Simulation summary

formula  space group  case  functional  strain perpendicular to the slip plane at a shear strain of 42% [%]  strain perpendicular to the slip plane at a shear strain of 45.5% [%]
gallium monoarsenide  F-43m  periodically ordered alloy containing 1 Be_Ga per 8 Ga lattice sites, neutral Ga7BeAs8 cell of symmetry F-43m, in shear on (111) along [11-2], other stresses relaxed  r2SCAN meta-GGA  -1.1  -1.5